- unsupported (111) thin film of fluorite-structured CeO2 (Fm-3m) with 6 cation layers, 1×2 cell with bare faces: 1 Hf substituted for Ce, 102 Å² cell, dopant layer = outermost cation layer: r²SCAN+rVV10 (remark: this method missed its lab check) segregation energy from the film's middle (negative if favorable) 0.167 eV per Hf